First-principles data

GaGe3Ni4 (space group #229) | PET-OMat-S (machine-learned potential) | G_VRH: 11.53 GPa | Young's modulus (Voigt–Reuss–Hill average): 33.60 GPa | C11: 144.7 GPa | C12: 122.7 GPa | C44: 11.92 GPa | Hill-averaged Poisson ratio: 0.457
Co2Ga3Ti3 (space group #189) | MACE-MPA-0 (machine-learned potential) | G_VRH: 67.07 GPa | Young's modulus (Voigt–Reuss–Hill average): 174.2 GPa | C11: 251.4 GPa | C12: 116.3 GPa | C13: 103.4 GPa | C33: 176.2 GPa